First-principles data

crystal & space group & theory & result \\
\hline
monoclinic CaMg$_2$I$_6$ & C2/m, #12 & r²SCAN+rVV10 & effective electron mass in the b direction 0.59 m_0; effective electron mass at 17° to the [101] direction 1.2 m_0; effective electron mass at 8° to the [10$\bar{1}$] direction 3.8 m_0 \\
orthorhombic NiSiSe & Pca2$_1$, #29 & DFT-r2SCAN & c-axis electron effective mass 0.65 m_0; electron effective mass along a 0.73 m_0; effective electron mass in the b direction 1.3 m_0 \\
triclinic KH$_3$As$_4$O$_{12}$ & P1, #1 & DFT-r2SCAN & conduction-band effective mass at 14° from the a axis 0.48 m_0; effective electron mass at 7° to the b* axis 0.58 m_0; effective electron mass at 14° to the [10$\bar{1}$] direction 0.70 m_0 \\
Zr2AtCl5 & Amm2 & r²SCAN+rVV10 & c-axis electron effective mass 1.4 m_0; effective electron mass in the b direction 2.2 m_0; electron effective mass along a 4.0 m_0 \\
orthorhombic La$_5$Ge$_3$N$_9$ & Aea2, #41 & DFT-r2SCAN & effective electron mass in the b direction 1.3 m_0; c-axis electron effective mass 2.9 m_0; electron effective mass along a 3.0 m_0 \\
orthorhombic La$_2$Th$_2$S$_7$ & Imm2, #44 & DFT-r2SCAN & effective electron mass in the b direction 0.48 m_0; electron effective mass along a 0.58 m_0; c-axis electron effective mass 0.88 m_0 \\
monoclinic La$_4$N$_2$Te$_2$Se & C2/m, #12 & r²SCAN+rVV10 & effective electron mass in the b direction 0.35 m_0; conduction-band effective mass at 3° from the c axis 2.0 m_0; m$_n$* at 3° to the bc-plane normal 7.2 m_0 \\
K2Cu2TiTe4 & C222 & r²SCAN+rVV10 & electron effective mass along a 0.62 m_0; c-axis electron effective mass 0.86 m_0; effective electron mass in the b direction 1.9 m_0 \\
orthorhombic Na$_5$AuO$_2$(CO$_3$) & Pmm2, #25 & DFT-r2SCAN & c-axis electron effective mass 0.45 m_0; electron effective mass along a 1.1 m_0; effective electron mass in the b direction 8.7 m_0 \\
triclinic C$_{32}$H$_{30}$Ag$_2$N$_4$O$_8$ & P$\bar{1}$, #2 & r²SCAN+rVV10 & conduction-band effective mass at 2° from the c axis 0.76 m_0; conduction-band effective mass at 10° from the a axis 4.5 m_0; effective electron mass at 9° to the b* axis 12 m_0 \\
monoclinic Zn$_2$MnTe$_3$ & Cc, #9 & r²SCAN+rVV10 & conduction-band effective mass at 6° from the a axis 1.1 m_0; effective electron mass in the b direction 1.3 m_0; electron m* at 6° relative to the a–b plane normal 1.8 m_0 \\
trigonal Na$_6$OTe$_2$ & P$\bar{3}$m1, #164 & DFT-r2SCAN & ab-plane effective electron mass 0.24 m_0; c-axis electron effective mass 0.27 m_0 \\
rhombohedral Li$_3$RhF$_6$ & R$\bar{3}$, #148 & DFT-r2SCAN & ab-plane effective electron mass 9.0 m_0; c-axis electron effective mass 16 m_0 \\
monoclinic Nb$_2$MoO$_6$ & C2/m, #12 & r²SCAN+U & effective electron mass in the b direction 1.4 m_0; effective electron mass at 28° to the [101] direction 3.3 m_0; conduction-band effective mass at 28° from the c axis 6.1 m_0 \\
trigonal MgScInBr$_6$ & P312, #149 & r²SCAN+rVV10 & ab-plane effective electron mass 5.5 m_0; c-axis electron effective mass 3.1 m_0 \\
K2ReO4 & C2/m & DFT-r2SCAN & m$_n$* at 13° to the bc-plane normal 3.4 m_0; conduction-band effective mass at 13° from the c axis 13 m_0; effective electron mass in the b direction 18 m_0 \\
monoclinic TlNbO$_4$ & P2/c, #13 & DFT-r2SCAN & effective electron mass at 9° to the [10$\bar{1}$] direction 0.63 m_0; effective electron mass in the b direction 1.0 m_0; effective electron mass at 6° to the [101] direction 1.9 m_0 \\
MgO & Ibam & DFT-r2SCAN & electron effective mass along a 0.38 m_0; effective electron mass in the b direction 0.42 m_0; c-axis electron effective mass 0.46 m_0 \\
monoclinic Na$_2$TlIrCl$_8$ & P2/m, #10 & r²SCAN+rVV10 & conduction-band effective mass along the [101] axis 0.59 m_0; effective electron mass in the b direction 1.9 m_0; effective electron mass at 3° to the [10$\bar{1}$] direction 22 m_0 \\
orthorhombic CsCdScF$_6$ & Imma, #74 & DFT-r2SCAN & electron effective mass along a 0.57 m_0; c-axis electron effective mass 0.63 m_0; effective electron mass in the b direction 0.70 m_0 \\
trigonal Br6 Hf1 Li1 Na1 & P-31c & r²SCAN+rVV10 & ab-plane effective electron mass 3.1 m_0; c-axis electron effective mass 11 m_0 \\
monoclinic Cs$_2$Li$_2$NpS$_4$ & C2/m, #12 & r²SCAN+rVV10 & effective electron mass in the b direction 3.0 m_0 \\
ZnIn2SeS3 & P2/m & r²SCAN+rVV10 & electron m* at 4° relative to the a–b plane normal 0.21 m_0; effective mass of electrons in the plane perpendicular to that direction 0.18 m_0 \\
tetragonal CsMnIn$_2$Cl$_5$ & I4/mcm, #140 & r²SCAN+U+rVV10 & ab-plane effective electron mass 0.63 m_0; c-axis electron effective mass 1.5 m_0 \\
NaCrSnF6 & P-31c & r²SCAN+U & ab-plane effective electron mass 3.1 m_0; c-axis electron effective mass 1.7 m_0 \\
BaPb2(BO3)2 & P-3 & r²SCAN+rVV10 & ab-plane effective electron mass 0.82 m_0; c-axis electron effective mass 3.0 m_0 \\
tetragonal LaBi$_2$O$_4$Br & P4/mmm, #123 & DFT-r2SCAN & ab-plane effective electron mass 0.23 m_0; c-axis electron effective mass 0.62 m_0 \\
triclinic C$_{12}$H$_{16}$Cl$_2$O$_3$S & P$\bar{1}$, #2 & r²SCAN+rVV10 & effective electron mass at 11° to the [110] direction 1.8 m_0; conduction-band effective mass at 20° from the a axis 3.3 m_0; electron m* at 13° relative to the a–b plane normal 7.1 m_0 \\
triclinic Cd$_2$FeNpO$_6$ & P$\bar{1}$, #2 & r²SCAN+U & conduction-band effective mass at 18° from the a axis 3.7 m_0; effective electron mass at 19° to the [110] direction 4.2 m_0; electron m* at 15° relative to the a–b plane normal 4.4 m_0 \\
triclinic C$_{24}$H$_{38}$Cu$_4$I$_6$N$_4$O$_4$ & P$\bar{1}$, #2 & r²SCAN+rVV10 & conduction-band effective mass at 5° from the c axis 23 m_0; conduction-band effective mass at 4° from the a axis 43 m_0 \\
NaLi2I2Br & Cmc21 & r²SCAN+rVV10 & electron effective mass along a 0.37 m_0; effective electron mass in the b direction 0.38 m_0; c-axis electron effective mass 0.38 m_0 \\
Cs2Hg(CO3)2 & C2/m & DFT-r2SCAN & effective electron mass in the b direction 0.32 m_0; electron m* at 3° relative to the a–b plane normal 2.4 m_0; conduction-band effective mass at 3° from the a axis 9.0 m_0 \\